Calculated properties

crystal  symmetry  case  method  a [Å]  length of lattice vector c [Å]  ⟨d⟩ from the doped site to its 4 NNs [Å]  change in average atomic volume [%]
ordered AlP0.8Sb0.2  No. 82  carbon substituting for phosphorus (CP), on 1 of 16 sublattice sites  DFT-r2SCAN  8.784  5.566  2.000  -2.671